Computed values

With ωB97M-V//ωB97X-D3(BJ), we obtain for gaseous SeMe(SiH3) (name: methyl(silyl)selenium) (remark: not checked against measurements) a vertical ionization energy of 8.73 eV, an adiabatic ionization energy of 8.49 eV and an adiabatic electron affinity (the anion is in loosely held pieces) of 0.03 eV.
With ωB97M-V//ωB97X-D3(BJ), we obtain for gaseous Sn(NH2)2 (name: diamidotin) (remark: not checked against measurements) a vertical ionization energy of 8.96 eV, an adiabatic ionization energy of 8.49 eV, an adiabatic electron affinity of 0.07 eV and an anion vertical detachment energy of 0.55 eV.
Calculations on gaseous GeCl2I2 (name: dichlorodiiodogermane) with PBE0-D3(BJ)//ωB97X-D3(BJ) yield a vertical ionization energy of 9.59 eV.
With B2GP-PLYP-D3(BJ)//ωB97X-D3(BJ), we obtain for gaseous FeOCl2 (name: dichlorooxoiron) (remark: not checked against measurements; spin-contaminated) a vertical ionization energy of 10.84 eV, an adiabatic ionization energy (the cation is rearranged) of 9.53 eV, a vertical electron affinity of 3.72 eV and an adiabatic electron affinity of 4.69 eV.
Calculations on gaseous Al(nPr)Cl (name: chloro(propyl)aluminium) with B2GP-PLYP-D3(BJ)//ωB97X-D3(BJ) (remark: not checked against measurements) yield a vertical ionization energy of 7.51 eV, a vertical electron affinity of 1.01 eV, an adiabatic electron affinity of 1.44 eV and an anion vertical detachment energy of 1.78 eV.
Calculations on gaseous ZnEt2(NHMe2) (name: (dimethylamine)diethylzinc) with B2GP-PLYP-D3(BJ)//ωB97X-D3(BJ) (remark: not checked against measurements) yield a vertical ionization energy of 7.79 eV and an adiabatic ionization energy of 6.96 eV.
With ωB97M-V//ωB97X-D3(BJ), we obtain for gaseous ZrF4(OMe2) (name: (dimethyl ether)tetrafluorozirconium) (remark: not checked against measurements) a vertical ionization energy of 11.66 eV and an adiabatic ionization energy (the cation is in loosely held pieces) of 10.32 eV.
Calculations on gaseous CH2CN (name: cyanomethyl radical) with ωB97M-V//ωB97X-D3(BJ) (remark: not checked against measurements) yield a vertical ionization energy of 10.21 eV, a vertical electron affinity of 1.52 eV and an anion vertical detachment energy of 1.64 eV.
Calculations on gaseous V(OiPr)3 (name: triisopropoxovanadium) with r2SCAN-D4//ωB97X-D3(BJ) (remark: not checked against measurements) yield a vertical ionization energy of 6.57 eV, an adiabatic ionization energy of 5.85 eV, a vertical electron affinity of 0.10 eV, an adiabatic electron affinity of 0.68 eV and an anion vertical detachment energy of 1.39 eV.
Calculations on gaseous ZrBr4 (name: zirconium tetrabromide) with ωB97M-V//ωB97X-D3(BJ) yield a vertical ionization energy of 10.86 eV.
With r2SCAN-D4//ωB97X-D3(BJ), we obtain for gaseous IrMeF3 (name: trifluoro(methyl)iridium) (remark: not checked against measurements; a ground state's spin is unsure) a vertical ionization energy of 10.52 eV, an adiabatic ionization energy of 9.59 eV, a vertical electron affinity of 2.82 eV and an adiabatic electron affinity of 3.39 eV.
Calculations on gaseous ZrF4(NCMe) (name: (acetonitrile)tetrafluorozirconium) with PBE0-D3(BJ)//ωB97X-D3(BJ) (remark: not checked against measurements) yield a vertical ionization energy of 12.63 eV, an adiabatic ionization energy (the cation is rearranged) of 10.68 eV, an adiabatic electron affinity of 0.79 eV and an anion vertical detachment energy of 2.54 eV.
Calculations on gaseous SnFI (name: fluoroiodotin) with PBE0-D3(BJ)//ωB97X-D3(BJ) (remark: not checked against measurements) yield a vertical ionization energy of 9.50 eV, an adiabatic ionization energy of 9.19 eV and an adiabatic electron affinity of 1.57 eV.
With CCSD(T)//ωB97X-D3(BJ), we obtain for gaseous GaClI (name: chloroiodogallium) (remark: not checked against measurements) a vertical ionization energy of 8.60 eV, an adiabatic ionization energy of 7.68 eV and an adiabatic electron affinity of 3.15 eV.
With CCSD(T)//ωB97X-D3(BJ), we obtain for gaseous AlMe3(NCMe) (name: (acetonitrile)trimethylaluminium) (remark: not checked against measurements) a vertical ionization energy of 8.81 eV, an adiabatic ionization energy of 7.75 eV, an adiabatic electron affinity of 0.46 eV and an anion vertical detachment energy of 1.77 eV.
With r2SCAN-D4//ωB97X-D3(BJ), we obtain for gaseous SiCl2(NHtBu) (name: (tert-butylamido)dichlorosilicon) (remark: not checked against measurements) a vertical ionization energy of 7.92 eV, an adiabatic ionization energy of 6.74 eV, a vertical electron affinity of 0.97 eV, an adiabatic electron affinity of 2.01 eV and an anion vertical detachment energy of 2.93 eV.